Computed values

When the gas-phase reaction SiHCl3 → SiHCl2 + Cl is calculated with r²SCAN-D4//PBE0-D3(BJ) (remark: not checked against measurements), the reaction enthalpy at 298 K is 448.8 kJ/mol.
When the gas-phase reaction SiH3(NEtMe) → SiH2 + HNEtMe is calculated with r²SCAN-D4//PBE0-D3(BJ) (remark: not checked against measurements), the reaction enthalpy at 298 K is 286.5 kJ/mol.
We ran r²SCAN-D4//PBE0-D3(BJ) on the gas-phase reaction W(CH3)6 → W(CH3)5 + CH3 and found that its reaction enthalpy at 298 K is 140.3 kJ/mol.
When the gas-phase reaction Mo(cyclo[CH2CHCHCHCHCHCH])(CO)2 + B(OH)(OSiH3)2 → MoH(cyclo[CH2CHCHCHCHCHCH])(OB(OSiH3)2)(CO)2 (second reactant: a molecular model of boron's hydroxyl; surface modeled: silica) is calculated with PBE0-D3(BJ)//ωB97X-D3(BJ) (remark: not checked against measurements), the reaction enthalpy at 298 K is -68.3 kJ/mol.
When the gas-phase reaction Si(NMe2)4 + H2S → Si(NMe2)3(SH) + HNMe2 is calculated with r²SCAN-D4//PBE0-D3(BJ) (remark: not checked against measurements), the reaction enthalpy at 298 K is 1.0 kJ/mol.
We ran ωB97M(2)//PBE0-D3(BJ) on the gas-phase reaction Ta(OMe)5 + NH3 → Ta(NH2)(OMe)4 + MeOH (remark: not checked against measurements) and found that its reaction enthalpy at 298 K is 47.4 kJ/mol.
When the gas-phase reaction BH2Me → BH + CH4 is calculated with ωB97M-V//PBE0-D3(BJ) (remark: not checked against measurements), the reaction enthalpy at 298 K is 352.6 kJ/mol, the Gibbs energy of reaction at 298 K and 1 bar is 320 kJ/mol, the Gibbs energy of reaction at 500 K and 1 bar is 297 kJ/mol and the Gibbs energy of reaction at 700 K and 1 bar is 275 kJ/mol.
We ran r²SCAN-D4//ωB97X-D3(BJ) on the gas-phase reaction MoOF4 + cyclo[NHSiH2NHSiH2] → MoO(cyclo[NSiH2NHSiH2])F3 + HF (second reactant: a molecular model of a silazane ring of two Si; surface modeled: silicon nitride) (remark: not checked against measurements; a structure keeps a stray imaginary mode) and found that its reaction enthalpy at 298 K is 27.7 kJ/mol.
We ran PBE0-D3(BJ) on the gas-phase reaction PtF2 → PtF + F (remark: not checked against measurements; spin-orbit coupling is treated only roughly) and found that its reaction enthalpy at 298 K is 428.2 kJ/mol and its reaction entropy at 298 K and 1 bar is 141 J/(mol K).
When the bimolecular gas-phase addition step SiH2Cl2 + MoO2Br2 → MoO(SiH2ClO)Br2Cl is calculated with ωB97M-V//ωB97X-D3(BJ) (remark: not checked against measurements), the reaction enthalpy at 298 K is -13.9 kJ/mol, the Gibbs energy of reaction at 100 °C and 1 bar is 49.9 kJ/mol, the Gibbs energy of reaction at 200 °C and 1 bar is 68.1 kJ/mol, the Gibbs energy of reaction at 300 °C and 1 bar is 86.2 kJ/mol and the Gibbs energy of reaction at 400 °C and 1 bar is 104.3 kJ/mol.
When the gas-phase oxidative addition Rh(MeCp) + SiH2Cl2 → RhH(SiHCl2)(MeCp) is calculated with PW6B95-D3(BJ)//ωB97X-D3(BJ) (remark: the same calculation in ωB97M-V missed its lab check on transition metals' reaction enthalpies), the reaction enthalpy at 298 K is -214.6 kJ/mol.
We ran PBE0-D3(BJ)//ωB97X-D3(BJ) (ωB97X-V for some structures) on the gas-phase abstraction Ni(dmap)2 + OH → Ni(CH3N(CH3)CHCH(CH3)O)(dmap) + H2O (dmap: 1-dimethylamino-2-propoxide) (remark: the same calculation in ωB97M-V missed its lab check on transition metals' reaction enthalpies; spin-contaminated) and found that its reaction enthalpy at 298 K is -119.5 kJ/mol.
When gas-phase abstraction from TiCl4 by atomic hydrogen to form TiCl3 and HCl is calculated with PBE0-D3(BJ)//ωB97X-D3(BJ) (remark: the same calculation in ωB97M-V missed its lab check on transition metals' reaction enthalpies), the reaction enthalpy at 298 K is -58.0 kJ/mol.
When the gas-phase oxidative addition Rh(CH2CHCH2)(CO)2 + CH3CH2I → Rh(CH2CHCH2)(C2H5)I(CO)2 is calculated with PBE0-D3(BJ)//ωB97X-D3(BJ) (remark: the same calculation in ωB97M-V missed its lab check on transition metals' reaction enthalpies), the reaction enthalpy at 298 K is -13.5 kJ/mol.
When the gas-phase reaction Zn(NMe2)2 + H2O → Zn(NMe2)(OH) + HNMe2 is calculated with PBE0-D3(BJ) (remark: not checked against measurements), the reaction enthalpy at 298 K is -24.5 kJ/mol and the reaction entropy at 298 K and 1 bar is 31 J/(mol K).
When the gas-phase abstraction BBr3 + CH3 → BBr2 + CH3Br is calculated with PBE0-D3(BJ)//ωB97X-D3(BJ), the reaction enthalpy at 298 K is 116.6 kJ/mol.